Computed values

Crystal; Symmetry; Method; Computed minimum direct band gap [eV]; ρ_calc [g/cm^3]; Energy above the convex hull of competing phases [meV/atom]
Hf2IrCuSn2; I-42d; HSE06 hybrid DFT; 0.71; 11.53; -98